Calculated properties

According to PBEsol, the (100) facet of TiNbGe (P4/nmm) (10.8 Å film) has a work function of 4.01 eV. According to PBEsol, the (110) facet of Ti4FeZn (P4/mmm) (4.2 Å film) has a work function of 4.07 eV. At the r2SCAN level, the (11-20) facet of NiSnBi (R-3m) (8.5 Å film) shows a work function of 4.42 eV. At the HISS level, a (010) film of Mg2PtAg3O6 (about 14 Å thick ({11-20} on the underlying hexagonal axes), with Ba for the outermost Mg) shows a work function of 3.48 eV. According to HISS, the (110) facet of Heusler YCu2In (Fm-3m) (6.9 Å film) has a work function of 3.70 eV. According to HSE06, the (110) surface of AgCuSn (F-43m) (10.7 Å film) has a work function of 4.44 eV. According to WC, the (10-11) facet of alpha-B (R-3m) (12.0 Å film) has a work function of 4.77 eV. Experiment gives B (phase not stated) a work function of 4.45 eV (relatively uncertain value, thermionic emission). At the HSE06 level, the (101) facet of YScCu (P4/nmm) (11.1 Å film) shows a work function of 2.79 eV. At the r2SCAN level, the (10-10) surface of La4AgZn2Al (R-3m) (4.6 Å film) shows a work function of 2.77 eV. At the HSE06 level, the (110) facet of half-Heusler YbPtSb (6.9 Å film) shows a work function of 3.73 eV. At the PBEsol level, the (11-20) facet of CrB2 (R-3m) (7.2 Å film) shows a work function of 5.10 eV. Experiment gives CrB2 (P6/mmm) a work function of 3.36 eV. At the r2SCAN level, the (100) facet of CaSc2Zn9 (C2/m) (8.5 Å film) shows a work function of 3.92 eV.